MACE-MPA-0 (machine-learned potential) run on SrCaMoO4 (space group I4mm) finished: lowest optical phonon at the zone centre (negative if imaginary) = -90.69 cm⁻¹
PBE run on Ga2SeS, 2D form, biaxial strain ε_∥ = +2% finished: lowest optical phonon at the zone centre (negative if imaginary) = 60.65 cm⁻¹
r²SCAN+D3(BJ) run on antifluorite Li2Te (space group Fm-3m, no. 225) finished: lowest optical phonon at the zone centre (negative if imaginary) = 265.5 cm⁻¹
MACE-MPA-0 (machine-learned potential) run on FeCoNiPt (space group P4/mmm, no. 123) finished: lowest optical phonon at the zone centre (negative if imaginary) = 95.71 cm⁻¹